Within r2SCAN, YAgTe2 (P-42_1m) is found to have a modulus of elasticity in shear of 22 GPa and a Young's modulus E of 57 GPa.